First-principles data

| Compound | Space group | Case | Theory | Energy difference ΔE with respect to the unstrained lattice [meV per atom] | ⟨σ∥⟩ (tension positive) [GPa] |
|---|---|---|---|---|---|
| WSTe | #187 | ε_biax = +2.4% in the (0001) plane, all other strains zero | PBE+D3(BJ) | 15.56 | 4.897 |